Calculations on A15 Ti<sub>3</sub>Ir (No. 223) with DFT-PBE yield an electronic DOS in a window of about ±0.4 eV centered on the Fermi energy of 1.328 states/eV per atom.